First-principles data

LAK on r2SCAN geometries gives an In atom (neighbours O at 2.12, 2.15, 2.17, 2.20 and 2.23 Å; nearest metal Zn at 3.17 Å; 4.34 Å from the defect) at interstitial H (charge 0; as H on metal; nearest metals Zn at 1.7 Å, Ga at 2.0 Å, Zn at 3.3 Å, Zn at 3.7 Å and In at 3.7 Å) in amorphous InGaZnO4 with a low mass density of 4.75 g cm⁻³ (remark: a learned potential made the glass; the structure isn't a minimum in HSE06; this form is never the stable one in HSE06) a local s spin magnetization inside the PAW sphere of -0.002 electrons, a p spin population ρp inside the atom's PAW sphere of -0.001 electrons and a nd↑ − nd↓ in the atom's PAW sphere of 0.000 electrons.